Simulation summary

Compound	Space group	Method	Effective mass of electrons [m₀]
Ca2MnNbO6	P21/m	r2SCAN+U	1.80
Li3Fe4CrO8	C2/m	r2SCAN+U	2.40
rhombohedral HgNi2TeO6	R3	r2SCAN+U	0.30
triclinic Pr2MoB2O9	P-1	r²SCAN	22.00
Bi2MnF8	C2/m	r2SCAN+U	0.82
monoclinic Li3LaSm2Se6	C2/m	r²SCAN	0.48
trigonal KMn2SnBr8	P-3	r2SCAN+U+rVV10	0.35
monoclinic RbCdAuS2	P2/c	r2SCAN+rVV10	0.42
orthorhombic Ca3SbP	Pnma	r2SCAN+rVV10	0.88
monoclinic KNaCoO3	C2/c	r2SCAN+U	2.40
triclinic C6H12N10O3	P-1	r2SCAN+rVV10	11.00
tetragonal KBa4As3O	I4/mcm	r2SCAN+rVV10	0.96
K3PO3S	R3c	r²SCAN	0.47
AuInCr4S8	F-43m	r²SCAN	0.17
monoclinic Ba6Si2O	P21/c	r²SCAN	0.76
monoclinic KSr2ScCl8	P2/m	r2SCAN+rVV10	19.00